CoNiPt₂ (R3m) by AM05 -> total magnetic moment per atom 0.8 μB/atom
Fe2PCl, sheet, +1% uniaxial strain along a shortest lattice vector by DFT (PBEsol) (remark: doubtful: the cells may differ in a second way, such as a distortion that only some of them made, so their differences needn't come from the stated change) -> total magnetic moment per atom 1.1 μB/atom
Co₃Cr₈MnO₁₆ (P-4m2) by PBE+U -> total magnetic moment per atom 0.4 μB/atom
CrNSiW (Pmm2), on the lattice of WMoSiN by LDA (VWN) -> total magnetic moment per atom 0.1 μB/atom
Fe₂SeTe (P4/nmm), +3% uniaxial strain along [110] by PBE+D3(BJ) -> total magnetic moment per atom 0.9 μB/atom
Mg3Cd3Mn2O8 (Pmm2) by DFT (PBE) (remark: not the ground state) -> total magnetic moment per atom 0.6 μB/atom
VSnSe4, sheet, +2% uniaxial strain along a shortest lattice vector, other dimensions held by DFT (PBE) -> total magnetic moment per atom 0.1 μB/atom
HfVO4 (Cmmm), +3% biaxial strain in the (001) plane, other dimensions held by DFT (PBEsol) -> total magnetic moment per atom 0.2 μB/atom
Mn₂PdPt (F-43m) by WC (remark: not the ground state) -> total magnetic moment per atom 2.0 μB/atom
F₄MgMn (Cmmm), on the lattice of MgCoF4 by LAK -> total magnetic moment per atom 0.8 μB/atom
AgFeMn₂O₆ (R3) by hybrid DFT (HSE06) -> total magnetic moment per atom 0.1 μB/atom
Co₂FeMn (P4mm), +1% uniaxial strain along [100] by DFT (LDA) (remark: doubtful) -> total magnetic moment per atom 0.7 μB/atom
Mn2CoNiGe2 (P-6m2), -1% biaxial strain in the (0001) plane by rev-vdW-DF2 -> total magnetic moment per atom 0.9 μB/atom
Ba₂FeO₆V (Pmm2), -1.5% biaxial strain in the (100) plane by DFT (PBEsol) -> total magnetic moment per atom 0.4 μB/atom
B₁₂Gd₂Rh₅Y₆ (C2/m) by PBE+U -> total magnetic moment per atom 0.6 μB/atom
CoMgO₂ (Pmn2₁) by PBE+U -> total magnetic moment per atom 0.8 μB/atom
B₄CoFe₂Ni (Pm), -1% biaxial strain in the (001) plane by vdW-DF -> total magnetic moment per atom 0.2 μB/atom